DFT results

According to harmonic transition-state theory on optB88-vdW//rev-vdW-DF2, the reaction Ru(Me-amd)2(CO)2* → Ru(Me-amd)2(CO)* + CO* on Ru(10-15) precovered with 5.9 Al per nm² (1.69 nm² cell, Me-amd: N,N'-dimethylacetamidinate) (remark: the same calculation in rev-vdW-DF2 missed its lab check on clean surfaces' barriers; only an estimate, as no saddle converged; may be too fast, as any rise to the separated fragments isn't counted; further bonds break past the saddle) has a log10 kf(200 °C) in s⁻¹ of 9.5, a log10 kf(300 °C) in s⁻¹ of 10.2, a log10 kf(400 °C) in s⁻¹ of 10.7 and a log10 γ at 300 °C, γ = reaction probability per gas-surface collision of 0.0. At the harmonic transition-state theory on optB88-vdW//rev-vdW-DF2 level, the surface reaction CHCHCHCHCHC_ads → CCHCHCHCHC_ads + H_ads on RuAl(110), Al/Ru termination (remark: the same calculation in rev-vdW-DF2 missed its lab check on barriers) shows a log10 kf(200 °C) in s⁻¹ of 9.5, a log10 kf(300 °C) in s⁻¹ of 10.3, a log10 kf(400 °C) in s⁻¹ of 10.8 and a lg(k_rev/s⁻¹) at 300 °C, site-normalised, unit coverages of 6.8. According to harmonic transition-state theory on rev-vdW-DF2, the reaction N2H4* → 2 NH2* on Rh(211) precovered with 1.7 (EtCp) per nm² (1.78 nm² cell) (remark: this method missed its lab check on clean surfaces' barriers) has a log10 kf(200 °C) in s⁻¹ of 11.1, a log10 kf(300 °C) in s⁻¹ of 11.5, a log10 kf(400 °C) in s⁻¹ of 11.8 and a lg(k_rev/s⁻¹) at 300 °C, site-normalised, unit coverages of -9.0. According to harmonic transition-state theory on r²SCAN+rVV10//rev-vdW-DF2, the reaction MoO(acac)* → MoO* + acac* on Mo(321) (acac: acetylacetonate) (remark: the same calculation in rev-vdW-DF2 missed its lab check on barriers) has a log10 kf(200 °C) in s⁻¹ of 4.9, a log10 kf(300 °C) in s⁻¹ of 6.4, a log10 kf(400 °C) in s⁻¹ of 7.4 and a lg(k_rev/s⁻¹) at 300 °C, site-normalised, unit coverages of 8.6. At the harmonic transition-state theory on RPBE//rev-vdW-DF2 level, the surface step Ir(CH3C(O)CHC(CH2)O)(C2H4)2* → Ir(C2H4)2* + CH3C(O)CHC(CH2)O* on the Ir(100) surface (remark: a bond is so stretched that an adsorbate may be little more than its pieces; the barrier may be too low, as DFT didn't follow the whole path) shows a log10 kf(200 °C) in s⁻¹ of 8.3, a log10 kf(300 °C) in s⁻¹ of 9.1, a log10 kf(400 °C) in s⁻¹ of 9.6 and a lg(k_rev/s⁻¹) at 300 °C, site-normalised, unit coverages of 5.2.